With mBJ, we obtain for LiBaLaTeO6 in F-43m (at 4 GPa) (remark: doubtful) a hole mass (harmonic mean over directions) of 1.553 m_e.
With GGA-PBE, we obtain for WMoO6 in Cmm2 (-3% uniaxial strain along [001]) (remark: doubtful) a hole mass (harmonic mean over directions) of 1.777 m_e.
Calculations on LaScF6 in P-3m1 with GGA-PBE (remark: doubtful) yield a hole mass (harmonic mean over directions) of 1.671 m_e.
Calculations on Sn7ZnO8 in Pmm2 with PBE+D3(BJ) yield a hole mass (harmonic mean over directions) of 2.002 m_e.